Calculated properties

HSE06 predicts that Rb2PaPuSe4 in P2/m has a computed spin-resolved band gap (one channel) of 2.92 eV.

HSE06 gives V3F10 in Pmma a computed spin-resolved band gap (one channel) of 6.53 eV.